## MgScB4 [Pmmm], neutral B interstitial, 24-atom cell
LDA results
electronic DOS in a window of about ±0.4 eV centered on the Fermi energy: 0.198 states/eV per atom